Computed values

crystal & symmetry & system & functional & surface energy γ [J m⁻²] \\
\hline
tetraarsenic pentasulfide & P2$_{1}$/m & (110)-oriented surface & r2SCAN+rVV10 & 0.17 \\